With r²SCAN, we obtain for FeSeS(001) surface (Pmn21, No. 31) (S termination above Fe and, on the other side, Se termination above Fe) a mean surface energy of 1.49 J/m² and a mean tensile surface stress averaged over directions of 1.6 N/m.

With r²SCAN, we obtain for the (111) surface of Sr6Mg23 (Fm-3m) (ending in 2 Mg (out of 3 Mg) over Mg and, on the other side, ending in Mg (out of 3 Mg) over Mg) a mean surface energy of 0.70 J/m² and a mean tensile surface stress averaged over directions of 0.4 N/m.

With r²SCAN, we obtain for molybdenum mononitride(0001) surface (P63/mmc, No. 194) (half a plane of N termination above Mo) a mean surface energy of 2.38 J/m² and a mean tensile surface stress averaged over directions of -0.3 N/m.

Calculations on Ba4SrAu3(102) surface (Cc, No. 9) (BaAu0.5 (out of Ba4SrAu2) termination above half a plane of Au, Ba3Sr0.5Au1.5 (out of Ba4SrAu2) and Au and, on the other side, BaSr0.5Au0.5 (out of Ba4SrAu2) termination above half a plane of Au, Ba3SrAu1.5 (out of Ba4SrAu2) and Au) with r²SCAN yield a mean surface energy of 0.50 J/m² and a mean tensile surface stress averaged over directions of 0.2 N/m.